First-principles data

With DD-r2SCAN, we obtain for C on Si's site next to a vacancy of Ge in zinc-blende SiGe (F-43m) (an ordered alloy, net spin 0 μB at charge 0 and 1 μB at charge -1) (remark: the same atoms are lower as another defect; the spin is unsure; may be a broken-symmetry spin state; such values missed their lab check) a vertical emission energy for recombination of a conduction band electron with the defect in charge state 0 of 0.36 eV, a vertical electron photoionization energy of the defect in charge state -1 of 0.87 eV, a vertical emission energy for recombination of a valence band hole with the defect in charge state -1 of 0.23 eV and a vertical valence-band-to-defect transition energy, initial charge 0 of 0.74 eV.